We ran r2SCAN on fcc Th (NSP calculation) and found that its bulk modulus B0 is 56 GPa. In experiments on Th (fcc, Fm-3m), the bulk modulus is 57.7 GPa.
We ran r2SCAN on a (210) slab of alpha-Rh2As and found that its E_vac − EF is 4.85 eV.
When the (103) surface of MnNiAl2 in P4/mmm is calculated with r2SCAN, the surface energy per unit area is 1.80 J m-2.
We ran r²SCAN+rVV10 on hexagonal NaNbO2 in P63/mmc and found that its position of the strongest Raman peak above 50 cm⁻¹ is 454 cm-1, its Raman scattering efficiency of the strongest peak above 50 cm⁻¹ is 2350.1 10⁻⁹ per cm and steradian, its Raman efficiency summed over all non-longitudinal modes above 50 cm⁻¹ is 2553.7 10⁻⁹ per cm and steradian, its area fraction of the strongest peak in the Raman spectrum is 92 % and its maximum zone-center phonon frequency without the nonanalytic correction is 702 cm-1.